DFT results

Task: estimate the DFT-r2SCAN result for neutral hydrogen in an interstitial position in SnZnSe<sub>2</sub> [No. 59] (32-atom simulation cell).
Answer: greatest distance moved by any host atom 0.438 Å

Q: What does DFT-PBEsol give for a neutral O interstitial in Sn2GeSi [Cm] (24-atom cell)?
A: The greatest distance moved by any host atom is 0.656 Å.

Q: What does DFT-r2SCAN give for neutral interstitial aluminum in GaAl<sub>7</sub>As<sub>4</sub>Sb<sub>4</sub> [No. 146] (32-atom simulation cell)?
A: The greatest distance moved by any host atom is 0.845 Å.

Q: What does DFT-r2SCAN give for a neutral Cu interstitial in Ca4Cu3Zn [Pmm2] (32-atom cell)?
A: The greatest distance moved by any host atom is 0.418 Å.

Q: What does DFT-r2SCAN give for a neutral Zr interstitial in SrZrTeO6 [P312] (27-atom cell)?
A: The greatest distance moved by any host atom is 0.483 Å.

Q: What does DFT-PBEsol give for the neutral oxygen vacancy (site 2 of 3) in Ruddlesden-Popper SrGd<sub>2</sub>Al<sub>2</sub>O<sub>7</sub> (48-atom simulation cell)?
A: The greatest distance moved by any host atom is 0.067 Å.

Q: What does DFT-PBEsol give for neutral nitrogen in an interstitial position in Ba<sub>6</sub>RhSb<sub>2</sub> [No. 157] (27-atom simulation cell)?
A: The greatest distance moved by any host atom is 0.687 Å.

Task: estimate the DFT-r2SCAN result for neutral interstitial sulfur in SrLaAsS [No. 160] (28-atom simulation cell).
Answer: greatest distance moved by any host atom 0.260 Å

Task: estimate the DFT-r2SCAN result for neutral boron in an interstitial position in Fe<sub>6</sub>CoGe [No. 166] (32-atom simulation cell).
Answer: greatest distance moved by any host atom 0.406 Å

Q: What does DFT-r2SCAN give for neutral interstitial fluorine in K<sub>3</sub>NaP<sub>2</sub>O<sub>6</sub>F<sub>2</sub> [No. 164] (42-atom simulation cell)?
A: The greatest distance moved by any host atom is 1.967 Å.

Task: estimate the DFT-r2SCAN result for the neutral oxygen vacancy (5-fold site) in Sr<sub>6</sub>NbO<sub>8</sub> [No. 225] (30-atom simulation cell).
Answer: greatest distance moved by any host atom 0.123 Å

Task: estimate the DFT-r2SCAN result for the neutral platinum vacancy (site 3 of 4) in Ca<sub>2</sub>ScPt<sub>7</sub>P<sub>3</sub> [No. 119] (26-atom simulation cell).
Answer: greatest distance moved by any host atom 0.090 Å

Task: estimate the DFT-r2SCAN result for neutral interstitial lanthanum in LaRu<sub>2</sub>GeP [No. 107] (25-atom simulation cell).
Answer: greatest distance moved by any host atom 0.672 Å

Task: estimate the DFT-r2SCAN result for neutral carbon in an interstitial position in Ca<sub>8</sub>AuBi<sub>5</sub> [No. 82] (28-atom simulation cell).
Answer: greatest distance moved by any host atom 1.531 Å

Q: What does DFT-r2SCAN give for neutral copper in an interstitial position in YGaAl<sub>6</sub>N<sub>8</sub> [No. 111] (32-atom simulation cell)?
A: The greatest distance moved by any host atom is 0.236 Å.

Task: estimate the DFT-r2SCAN result for neutral hydrogen in an interstitial position in Y<sub>6</sub>SnP<sub>2</sub>S<sub>3</sub> [No. 2] (36-atom simulation cell).
Answer: greatest distance moved by any host atom 0.070 Å